DFT results

## ZrO2 (Pnma)
DFT-r2SCAN results
energy of formation: -3.6 eV per atom
observed: ZrO2 (baddeleyite, P21/c): formation enthalpy -1097.5 kJ/mol (298 K)

## Al₄Cd₃Se₁₅Zn₇ (P1, no. 1), Vac_Cd (q = 0) center, Cd-rich
DFT-r2SCAN results
defect formation energy: 0.3 eV

## LaLu3Pa4O16 (P-4m2)
DFT-HSE06 results
energy of formation: -3.8 eV per atom

## CaNaSb (F4̄3m, no. 216)
r2SCAN+rVV10 results
net moment: 0.0 μB per atom

## AlCrO₃ (R3c, no. 161)
HSE06 (on a learned potential's structures, which DFT didn't relax again where its forces were small, with any size correction from that potential's own relaxations, and in HSE06's lattice) results
remark: here with no correction for the supercell's size
migration barrier for O by vacancies along the easiest path, by HSE06: 1.28 eV

## Ag₂BaGeS₄ (I222, no. 23)
DFT-r2SCAN results
density: 4.80 g/cm³
cohesive energy: 3.85 eV/atom
observed: Ag2BaGeS4 (tetragonal, I-42m): density 4.898 g/cm³ (calculated from X-ray cell)

## Al₃Cd₂Cu₃Se₂Te₈Zn₂ (P1, no. 1)
DD-r2SCANH with spin-orbit coupling results
excess of the least direct gap over the band gap by DD-r2SCANH: 0.00 eV

## Ba24Bi15O60(NO4) (R3m)
DFT-r2SCAN results
net moment: 0.0 μB per atom

## CuHfLuS₄ (P4₁22, no. 91)
DFT-r2SCAN results
energy of formation: -1.7 eV per atom

## As₁₁IMoSb₁₂Te₃₅ (Pm, no. 6)
r2SCAN+rVV10 results
volume: 31 Å³ per atom

## ordered Hf₀.₅Ti₁.₅N (Amm2, no. 38)
r2SCAN+rVV10 results
volume: 13 Å³ per atom

## GaV3O8 (Cm)
r2SCAN+U+rVV10 results
remark: the magnetic order is undecided
net moment: 0.2 μB per atom

## N₂SiSrTi₃ (P4/nmm, no. 129)
DFT-r2SCAN results
energy of formation: -1.3 eV per atom

## (010) ordered Cd₀.₁₂₅Zn₀.₈₇₅P₂ surface (Pc, no. 7)
band alignment in G0W0 (on r2SCAN's bands) results
ionisation energy by G0W0: 5.29 eV
electron affinity by G0W0 at the most stable face: 3.19 eV

## AlO₆ScTe (P4₂nm, no. 102)
r2SCAN+rVV10, averaged at 300 K results
mean hole mass: 1.77 mₑ

## KIr3O6 (P-31m)
DFT-r2SCAN results
volume: 16 Å³ per atom

## La2SiO4Te (Pbcm), (010) surface
DFT-r2SCAN results
surface energy: 0.7 J/m²

## FHfLaMgO₅Sr (P2₁, no. 4)
DFT-HSE06 results
energy of formation: -3.4 eV per atom

## ordered WSe₀.₅S₁.₅ (Cmce, no. 64)
DFT-r2SCAN results
bulk modulus: 41 GPa

## BiC₆Hf₂TlZr₅ (P3m1, no. 156)
DFT-r2SCAN results
density: 9.01 g/cm³
energy above competing phases: 47 meV/atom
cohesive energy: 6.95 eV/atom
states at Fermi level: 0.27 per eV per atom

## Ba₃O₅Ti (P4/ncc, no. 130)
r2SCAN+U results
net moment: 0.0 μB per atom

## sodalite-type B₃C₃La
DFT-r2SCAN results
computed band gap: 0.7 eV

## KGaAs2O7 (P-1)
DFT-r2SCAN results
density: 4.04 g/cm³
energy above competing phases: -25 meV/atom
cohesive energy: 4.35 eV/atom
observed: density 4.065 g/cm³ (triclinic, calculated from X-ray cell)

## (201̄) ordered MgTe₀.₂Se₀.₆S₀.₂ surface (P2₁, no. 4)
DFT-r2SCAN results
surface energy: 0.5 J/m²